Computed values

GaMgRu(100) surface in #38, 10.5 Å film by DFT-PBEsol → density of states within about 0.2 eV of the Fermi energy 0.585 states/eV per atom
Ti5WZn2(100) surface in #139, 4.5 Å film by DFT-r2SCAN → density of states within about 0.2 eV of the Fermi energy 1.460 states/eV per atom
GeLaPt2(100) surface in #62, 7.6 Å film by DFT-HSE06 → density of states within about 0.2 eV of the Fermi energy 0.492 states/eV per atom
HfZrCN in I-4m2, (100) surface, 11.5 Å film by DFT-r2SCAN (remark: doubtful) → density of states within about 0.2 eV of the Fermi energy 0.186 states/eV per atom
MoNbTi(11-20) surface in #156, 8.9 Å film by DFT-HSE06 → density of states within about 0.2 eV of the Fermi energy 0.810 states/eV per atom
LaNi2BiSb in P4/nmm, (100) surface, 9.1 Å film by DFT-r2SCAN → density of states within about 0.2 eV of the Fermi energy 0.618 states/eV per atom
LaRhSn(10-10) surface in #189, 19.3 Å film by N12 → density of states within about 0.2 eV of the Fermi energy 0.739 states/eV per atom
HfSiTa(100) surface in #129, 7.6 Å film by DFT-PBEsol → density of states within about 0.2 eV of the Fermi energy 1.037 states/eV per atom
AgAuHf(110) surface in #123, 5.0 Å film by DFT-HSE06 → density of states within about 0.2 eV of the Fermi energy 0.289 states/eV per atom
Co4MgSn6(001) surface in #121, 14.0 Å film by N12 → density of states within about 0.2 eV of the Fermi energy 0.574 states/eV per atom
Fe3Si(0001) surface in #194, 8.1 Å film by HSEsol → density of states within about 0.2 eV of the Fermi energy 0.359 states/eV per atom, spin polarisation in the vicinity of the Fermi level -47.72 %, largest atomic spin magnetic moment 2.971 Bohr magnetons
TiMo3 in Cmmm by TASK → density of states within about 0.2 eV of the Fermi energy 0.787 states/eV per atom, average electron speed at the Fermi level 4.914 10⁵ m/s
CaIrO3(0001) surface in #148, 19.4 Å film by optB88-vdW → density of states within about 0.2 eV of the Fermi energy 0.557 states/eV per atom, spin polarisation in the vicinity of the Fermi level -46.97 %, largest atomic spin magnetic moment 0.621 Bohr magnetons
MgPdY(001) surface in #62, 8.6 Å film by DFT-HSE06 → density of states within about 0.2 eV of the Fermi energy 0.644 states/eV per atom
Pt3Ni in Pmmm, (110) surface, 8.8 Å film by HSE12 → density of states within about 0.2 eV of the Fermi energy 0.360 states/eV per atom, spin polarisation in the vicinity of the Fermi level -3.69 %, largest atomic spin magnetic moment 1.547 Bohr magnetons
Mn in Cmcm by DFT-r2SCAN → density of states within about 0.2 eV of the Fermi energy 1.155 states/eV per atom
GeMn3(10-11) surface in #194, 6.0 Å film by DFT-r2SCAN → density of states within about 0.2 eV of the Fermi energy 0.684 states/eV per atom, spin polarisation in the vicinity of the Fermi level -35.15 %, largest atomic spin magnetic moment 4.123 Bohr magnetons
CHfSiZr, (110)-oriented film, about 12 Å thick (on the ordered crystal's own axes), with Ge for the outermost Si by DFT-HSE06 → density of states within about 0.2 eV of the Fermi energy 0.159 states/eV per atom
CaGa2Pt(001) surface in #63, 10.4 Å film by DFT-HSE06 → density of states within about 0.2 eV of the Fermi energy 0.364 states/eV per atom
GeMn2Ta in #225 by r2SCAN+rVV10 → density of states within about 0.2 eV of the Fermi energy 0.349 states/eV per atom, average electron speed at the Fermi level 3.822 10⁵ m/s, spin polarisation in the vicinity of the Fermi level -0.87 %, largest atomic spin magnetic moment 3.164 Bohr magnetons
CaLaSe2(001) surface in #141, 11.9 Å film by r2SCAN+SOC (remark: doubtful: the k-mesh, or the interpolation on it, may be too coarse) → density of states within about 0.2 eV of the Fermi energy 0.352 states/eV per atom
AsNiZn(001) surface in #129, 22.1 Å film by DFT (LDA) → density of states within about 0.2 eV of the Fermi energy 0.502 states/eV per atom
CoIr3, (100)-oriented film, about 8 Å thick, with Fe for the outermost Co by DFT-r2SCAN → density of states within about 0.2 eV of the Fermi energy 0.936 states/eV per atom, largest atomic spin magnetic moment 3.394 Bohr magnetons
PtSi2Zr2 in #71 by r2SCAN+SOC → density of states within about 0.2 eV of the Fermi energy 0.507 states/eV per atom
GePdY2(001) surface in #11, 14.5 Å film by DFT-r2SCAN → density of states within about 0.2 eV of the Fermi energy 0.324 states/eV per atom
Ag4Pt7(001) surface in #12, 6.7 Å film by DFT-r2SCAN → density of states within about 0.2 eV of the Fermi energy 0.987 states/eV per atom
Al4Cu2Ir2Ru in #119 by optB88-vdW → density of states within about 0.2 eV of the Fermi energy 0.722 states/eV per atom
NbSn2PtS8 in P2/m, sheet, 2 layers by DFT (LDA) (remark: doubtful) → density of states within about 0.2 eV of the Fermi energy 0.315 states/eV per atom
AgAlSr2(010) surface in #11, 4.7 Å film by DFT-r2SCAN → density of states within about 0.2 eV of the Fermi energy 0.781 states/eV per atom
GaInLaY(110) surface in #216, 10.5 Å film by DFT-HSE06 → density of states within about 0.2 eV of the Fermi energy 0.518 states/eV per atom
CuO4U(010) surface in #14, 9.9 Å film by DFT (LDA) → density of states within about 0.2 eV of the Fermi energy 0.606 states/eV per atom
Li2SiZn(0001) surface in #194, 8.1 Å film by rVV10 → density of states within about 0.2 eV of the Fermi energy 0.105 states/eV per atom